DFT results

## AlN(10-10), with one NH2 on each top Al and one H on each top N, after adsorbing 2.2 HCl per nm², reaction HCl(g) → HCl(surface, split or whole), 0.93 nm^2 surface supercell
HSE06//r2SCAN+rVV10 results
remark: not checked against measurements
mean reaction energy (from zero up to this coverage): -1.42 eV
mean reaction energy (from 1.1 per nm² up to this coverage): -1.49 eV

## gas-phase reaction GaCpMe2 → GaMe2 + Cp
ωB97M-V//PBE0-D3(BJ) results
remark: not checked against measurements
bond dissociation enthalpy at 298 K: 287.8 kJ/mol
Gibbs energy of reaction at 298 K and 1 bar: 230 kJ/mol
Gibbs energy of reaction at 500 K and 1 bar: 191 kJ/mol
Gibbs energy of reaction at 700 K and 1 bar: 153 kJ/mol